First-principles data

We ran VASP (PBE, rigid bands) on Br|Si6|Br at −1% strain with 5×10¹² holes per cm² and found that its Stark-induced change in the band gap is -135 meV, its gate bias is -0.962 V and its t_CET is 1.70 nm.